DFT results

Crystal; System; Functional; Remark; Result
the bcc Ta(110) / fcc Cu(111) junction; the lowest in energy of 3 small samples, listed from the bottom up, matched at 10:14 surface cells, strained by up to 1.6%, each crystal's close-packed rows turned from the last one's by 9°, with about 25% of the atoms exchanged at random between the two interfacial planes; r²SCAN; the mixing is imposed, and needn't be stable; Ta–Cu distance of closest approach at the interface with Cu on top of Ta 2.52 Å
Ta at the symmetric Σ9 (221)[1-10] tilt GB in Cu (fcc); substituting for Cu, 2.61 solute atoms per nm²; r²SCAN; -; "closest Ta-Cu approach 2.46 Å; Bader partial charge on the Ta solute 1.23 e; change in grain boundary normal expansion with respect to the clean boundary 0.11 Å"